crystal & symmetry & system & functional & result & observed \\
\hline
Sn3S5Se & P3m1 & - & PET-MAD-S 1.6+D3(BJ) (machine-learned potential) & shear modulus (Hill average) 22.35 GPa; Young's modulus (Hill average) 56.42 GPa; elastic constant C11 126.0 GPa; elastic constant C12 43.38 GPa; elastic constant C13 13.14 GPa; elastic constant C33 37.77 GPa & - \\
orthorhombic ScGa$_{2}$N$_{3}$ & Imm2 & - & DFT (PBEsol) & shear modulus (Hill average) 62.82 GPa; Young's modulus (Hill average) 167.7 GPa; Poisson's ratio (Hill average) 0.335; longitudinal speed of sound in a polycrystal 7.049 km/s; transverse speed of sound in a polycrystal 3.510 km/s & - \\
orthorhombic thallium(I) iodide & - & - & r²SCAN+rVV10 & shear modulus (Hill average) 8.21 GPa; Young's modulus (Hill average) 21.46 GPa; Poisson's ratio (Hill average) 0.307 & - \\
tetragonal Cd$_{2}$TeS & P4/mmm & - & SevenNet-l3i5 (machine-learned potential) & shear modulus (Hill average) 25.32 GPa; Young's modulus (Hill average) 66.81 GPa; elastic constant C11 94.31 GPa; elastic constant C12 46.57 GPa; elastic constant C13 41.68 GPa; elastic constant C33 106.3 GPa & - \\
rhombohedral Mg$_{4}$Zn$_{3}$O$_{7}$ & R-3m & - & rigid-ion Morse (force field) & shear modulus (Hill average) 105.8 GPa; Young's modulus (Hill average) 264.8 GPa; elastic constant C11 321.6 GPa; elastic constant C12 108.1 GPa; elastic constant C13 102.2 GPa; elastic constant C33 327.8 GPa & - \\
orthorhombic CdZnSnO$_{4}$ & Imma & - & SevenNet-0 (machine-learned potential) & shear modulus (Hill average) 43.86 GPa; Young's modulus (Hill average) 117.7 GPa & - \\
wurtzite CdTe & P63mc & started as Cmc21 & DFT (PBEsol) & shear modulus (Hill average) 13.80 GPa; Young's modulus (Hill average) 37.31 GPa; elastic constant C11 60.97 GPa; elastic constant C12 34.94 GPa; elastic constant C13 28.27 GPa & CdTe (F-43m): shear modulus = 14.2 GPa; CdTe (zincblende, F-43m): Young's modulus = 37 GPa \\
Sc5FeSb3 & P63/mcm & - & MACE-MPA-0 (machine-learned potential) & shear modulus (Hill average) 33.93 GPa; Young's modulus (Hill average) 86.72 GPa; elastic constant C11 133.1 GPa; elastic constant C12 59.11 GPa; elastic constant C13 29.84 GPa; elastic constant C33 97.18 GPa & - \\